r2SCAN+rVV10 gives LaNa3Sc2Te6 (C2/m) an EFG tensor eigenvalue V_zz for La of 1.91 ×10²¹ V/m², an asymmetry parameter of the electric field gradient at La of 0.10, a La NQCC (absolute value) of 9.54 MHz, a max. NQR freq. (La) of 2.04 MHz, an EFG tensor eigenvalue V_zz for Sc of -0.26 ×10²¹ V/m² and an asymmetry parameter of the electric field gradient at Sc of 0.09.